Calculated properties

crystal, symmetry, system, functional, work function φ [eV]
Co₂TaGa(1 0 0) surface, Fm-3m, 2 Co termination above TaGa, r2SCAN, 4.19
CuAsO₃(10-11) surface, R-3, O termination above As, r2SCAN, 5.87
CoPd2Pt, P4mm, "(101) surface, ending in Pd over Co", r2SCAN, 4.70
antiperovskite Y₃SnC(1 1 1) surface, -, a half-occupied layer of C termination above Y₃Sn, r2SCAN, 3.88
Ba₃Mg₇In₄(0 1 0) surface, C2/m, Ba₃Mg₇In₄ termination above Ba₃Mg₇In₄, r2SCAN, 3.34
LaNiIn(11-21) surface, P-62m, NiIn termination above La, r2SCAN, 3.68
BaLa5Te8, I-4, "(100) surface, ending in half a plane of Te over BaLa", r2SCAN+rVV10, 2.83
Sc₃IrZn₃Ge₂(10-10) surface, P-62m, Sc termination above Ge, r2SCAN, 3.53
CrNiAs₂(1 1 0) surface, Pnnm, As termination above 2 Ni, r2SCAN, 5.30
TaCoP(1 0 0) surface, Pnma, Ta termination above Ta, r2SCAN, 4.24
PdAg2S, Cmcm, "(001) surface, ending in Pd over Ag2S", r2SCAN, 4.15
LuNi₂Si₂(1 0 1) surface, I4/mmm, a half-occupied layer of Lu termination above Ni, r2SCAN, 3.60
Y₄PtGa₃(0 0 1) surface, Imm2, Y termination above Ga, r2SCAN, 2.83
A15 Nb₃Bi(1 1 0) surface, -, a half-occupied layer of Bi termination above Nb, r2SCAN, 4.17
HfNi₂Si₂(0 0 1) surface, I4/mmm, Hf termination above Si, r2SCAN, 2.96
CaSi₃(1 0 0) surface, I4/mmm, 4 Si termination above Si, r2SCAN, 4.04
famatinite Cu₃SbS₄(1 1 0) surface, -, a half-occupied layer of S termination above CuSbS₂, r2SCAN, 5.34
CaSc₃Rh₄(0001) surface, R-3m, a half-occupied layer of Ca termination above Rh, r2SCAN, 2.65
Li2PtIn, F-43m, "(110) surface, ending in Li2PtIn over Li2PtIn", r2SCAN, 3.89
Ca₂LaRh(0 1 0) surface, Cmcm, La termination above 2 Ca, r2SCAN, 2.89
Y₃Pt(1 0 0) surface, Pnma, Y termination above Pt, r2SCAN, 3.25
La₂Te(1 0 1) surface, I4/mmm, a half-occupied layer of La termination above Te, r2SCAN+rVV10, 2.92
CrH₂(1 0 1) surface, I4/mmm, H termination above Cr, r2SCAN, 4.32
Y6PdZn5, Immm, "(001) surface, ending in Y2Zn2 over Y2PdZn", r2SCAN, 3.59